First-principles data

Crystal  Symmetry  Case  Functional  Total spin moment per cell [Bohr magnetons]  Maximum local spin moment [Bohr magnetons]
NaScS2  R-3m  point defect As_S, 1 out of 14  r2SCAN  1  0.392